CrMn4Ga [C2/m] by r2SCAN -> resistivity times mean free path along worst axis 42.7 ×10⁻¹⁶ Ω m²
SrAu5 [R32] by r2SCAN -> resistivity times mean free path along worst axis 24.0 ×10⁻¹⁶ Ω m²
PtBi5 [Cm] by r2SCAN+rVV10 -> resistivity times mean free path along worst axis 38.2 ×10⁻¹⁶ Ω m²
TaRh3Zn2 [Cmmm] by r2SCAN -> resistivity times mean free path along worst axis 36.1 ×10⁻¹⁶ Ω m²
ZnIn4Sn [P21/c] by r2SCAN -> resistivity times mean free path along worst axis 18.3 ×10⁻¹⁶ Ω m²
Y6Rh2Bi [Immm] by r2SCAN -> resistivity times mean free path along worst axis 51.7 ×10⁻¹⁶ Ω m², spin polarisation of current -15 %
MoPd8Pt2 [P-1] by r2SCAN -> resistivity times mean free path along worst axis 16.7 ×10⁻¹⁶ Ω m²
Ni2RuPt [P4/mmm] by r2SCAN -> resistivity times mean free path along worst axis 11.7 ×10⁻¹⁶ Ω m²